DFT results

crystal, system, method, remark, log10(R_Ru(0001)/R_HfO2) for uptake at 150 °C, log10(R_Ru(0001)/R_HfO2) for uptake at 250 °C
bare Ru(0001) vs. a-HfO2 (6.7 OH/nm²), "initial uptake of HfI4 after the inhibitor acetylacetone (enol) (100 Pa; a full layer wherever it stays), precursor supplied at 10 Pa", transition-state theory on rev-vdW-DF2//r2SCAN+rVV10 (no better than guessing on published processes), "this method missed its lab check on sticking probabilities; first steps on ideal surfaces, not a film's selectivity; one patch of a glass that a learned potential made; this approach missed its lab check on selectivity; uptake on HfO2 is rough; uptake on Ru(0001) is rough", 13.3, 11.7